compound & case & method & remark & result \\
\hline
(1̄11)-oriented monoclinic HfO₂ after surface hydroxylation (2.3 × 10¹⁴ terminal and 2.3 × 10¹⁴ bridging OH groups/cm²) & O atom (in C2H7HfO3; bonded to C and Hf, and to Hf of the surface; one of 2 alike) of the adsorbed product of the step O-Hf(OMe)3* + H2O → O-Hf(OH)(OMe)2* + MeOH (earlier: Hf(OMe)4 monomer binds at O-H and loses OMe as MeOH), coverage 0.76 per nm² & PBEsol ΔSCF on r2SCAN+rVV10 geometries & its lab check passed, but had no case like this; the product may have lower forms & E_B(O 1s) (adsorbate-free surface E_vac = 0, calibrated to one experimental line) 537.02 eV; O 1s BE shift from the substrate signal 1.67 eV \\
dried amorphous SiO₂ surface with strained, exposed Si and a free OH density of 1.4 nm⁻² & O atom (in C7H5CoO2; bonded to C) of reacted CoCp(CO)2 (inserted into a surface Si-O bond), coverage 0.69 per nm² & PBEsol ΔSCF on r2SCAN+rVV10 geometries & its lab check passed, but had no case like this; one small patch, and a learned potential made the glass; the surface is metastable, as it has a lower form; other products may be lower & E_B(O 1s) (adsorbate-free surface E_vac = 0, calibrated to one experimental line) 537.28 eV; O 1s BE shift from the substrate signal -0.90 eV \\
(0001)-oriented α-Al₂O₃ with its surface hydroxylated to 15.3 bridging OH per nm² & surface O atom (bonded to H and 2 Al, and to Ru of the adsorbate; donating 2 H bonds to O; 0.1 Å above the adsorbate-free surface's top heavy atom) beside the adsorbed product of the step Ru(chd)(CO)3 → Ru(chd)(CO)2* + CO (chd = 1,3-cyclohexadiene), coverage 0.73 per nm² & r2SCAN ΔSCF on r2SCAN+rVV10 geometries & its lab check passed, but had no case like this; the product may have lower forms & E_B(O 1s) (adsorbate-free surface E_vac = 0, calibrated to one experimental line) 535.61 eV; O 1s BE shift from the substrate signal 1.37 eV; initial-state contribution to the substrate-referenced oxygen 1s binding-energy shift 1.25 eV; final-state (screening) contribution to the O 1s binding energy shift from the substrate line 0.12 eV \\